Task: estimate the r2SCAN result for K2NaTlZn6O8 (P21).
Answer: mass density 5.21 g/cm³ and signed distance to the hull of all other phases (positive above) 46 meV/atom

Task: estimate the r2SCAN+rVV10 result for WSeS (Cm).
Answer: shear modulus of elasticity 37 GPa and tensile modulus 92 GPa

Q: What does r2SCAN give for a (041)-oriented surface of Ti3Ge (No. 63)?
A: The work function is 3.8 eV.

Task: estimate the phonons alone in r2SCAN, at 300 K result for Ti2GaC MAX phase (No. 194) (spin-orbit: if heavy).
Answer: ρph(300 K) from r2SCAN with any SOC correction 14.70 μΩ·cm and electron mean free path λ at 300 K (r2SCAN, with any SOC correction) 11.7 nm